Formula & Space group & Case & Functional & Remark & Result \\
\hline
Si & Fd-3m & Al on Si's site at the 90° Shockley partial, Burgers vector 1/6⟨112⟩, line along ⟨110⟩, glide plane (111), core structure: glide set, with the double-period reconstruction, one defect per 15.4 Å of line & HSE06 on r²SCAN geometries & not checked against measurements & thermodynamically stable defect charge state at the core, midgap Fermi level -1 e; ground-state charge of the defect in bulk material away from the dislocation, EF at the middle of the band gap -1 e \\
an extra Ir atom in hydrogenated amorphous silicon nitride (SiN:H) with 20% H & - & Fermi level at mid-gap & r²SCAN & not checked against measurements; the glass is a bond-switching model; no lower charge was tried & ground-state charge state -1 e \\
single K impurity in porous organosilicate glass (SiCOH) with methyl groups numbering two-thirds of the Si atoms & - & Fermi level at the middle of the band gap & r²SCAN & not checked against measurements; the glass is a bond-switching model & ground-state charge state 1 e \\
molybdenum interstitial in amorphous Si4O5N2 & - & Fermi level at the middle of the band gap & r²SCAN & not checked against measurements; a learned potential made the glass; no lower charge was tried & ground-state charge state 0.00 e \\